First-principles data

Q: What does RPBE+D3 give for a (001)-oriented surface of ordered Sn0.5Ge0.5O2 [P-421m] (6.1 Å film) (remark: doubtful: it includes the strain energy of another functional's geometry)?
A: The surface energy per unit area is 1.00 J m-2.

Task: estimate the PBEsol result for a (101)-oriented surface of φ-AgIn2 (6.5 Å film).
Answer: surface energy per unit area 0.67 J m-2

Q: What does PBE give for the (110) surface of Pd2LiBi [Fm-3m] (9.1 Å film) (remark: doubtful: it includes the strain energy of another functional's geometry)?
A: The surface energy per unit area is 0.60 J m-2.

Q: What does PBE give for a (11-20)-oriented surface of Al3As2P [P3m1] (4.0 Å film)?
A: The surface energy per unit area is 0.60 J m-2.